NaMn4O8 (space group P41, No. 76), element: Na
functional: r2SCAN+U
mean Na–host binding energy: 3.13 eV
average open-circuit voltage (OCV) for full sodium removal: 3.13 V
volume change upon sodium uptake relative to the sodium-free structure: 3.9 %
energy of the fully Na-extracted structure relative to competing phases: 8 meV/atom
maximum lattice strain upon complete sodium deintercalation: 1.5 %